First-principles data

Within hybrid DFT (HSE06), La3NbO7 (space group Cmcm) is found to have a theoretical minimum direct energy gap of 4.613 eV. K2NaLaF6 (space group I4/m) (-0.75% biaxial strain in the (001) plane) was studied in M05, where its theoretical minimum direct energy gap equals 9.319 eV. AuOSY (space group Cmme) was studied in GW (G0W0 from r2SCAN), where its theoretical minimum direct energy gap equals 0.902 eV. AlGa3Sn4O14 (space group P1) (on the lattice of AlGa3Ge4O14) was studied in hybrid DFT (HSE06) (remark: doubtful: a control may not isolate what it is meant to, or may not be quite as described), where its theoretical minimum direct energy gap equals 2.983 eV. CaO6Sn2Sr (space group P4/mmm) was studied in PBEsol+D3, where its theoretical minimum direct energy gap equals 1.801 eV. Within HSE03, AgInOS (space group P21/c) (in the AgGaOS lattice) is found to have a theoretical minimum direct energy gap of 1.137 eV and a median of the energy distribution of optical transitions of 5.414 eV. Within TPSS, HfOS (space group P213) ([001] axis strained by +3%, remaining dimensions unchanged) is found to have a theoretical minimum direct energy gap of 3.592 eV. Within SCAN, PbTiAs2O8 (space group C2/m) is found to have a theoretical minimum direct energy gap of 2.939 eV. Al2GaSe3 (space group C2/m) (on the lattice of Al2GaS3) was studied in HSE06+D3, where its theoretical minimum direct energy gap equals 2.625 eV. HfO4Zr (space group P21/c) was studied in HSE06@PBE, where its theoretical minimum direct energy gap equals 5.686 eV. PbCdF4 (space group P4/mmm) (at 5 GPa) was studied in M06-HF, where its theoretical minimum direct energy gap equals 12.32 eV. Pb2ZrSnO6 (space group Pm) (+0.75% biaxial strain in the (001) plane) was studied in DFT (LDA), where its theoretical minimum direct energy gap equals 2.257 eV. C8H18N2O4 (space group C2/m) (at 4 GPa) was studied in evGW0@r2SCAN, where its theoretical minimum direct energy gap equals 8.199 eV. Al3As3Ga3PSb2 (space group Cm) (-3% uniaxial deformation along [100]) was studied in PBEsol0, where its theoretical minimum direct energy gap equals 2.338 eV. Within hybrid DFT (HSE06), Pb5Se4Te4Zn3 (space group Cm) is found to have a theoretical minimum direct energy gap of 1.582 eV and a median of the energy distribution of optical transitions of 3.990 eV. C12H4Cl4S4 (space group P21/c) (under an applied pressure of 4 GPa) was studied in DD-RSH-CAM, where its theoretical minimum direct energy gap equals 4.147 eV.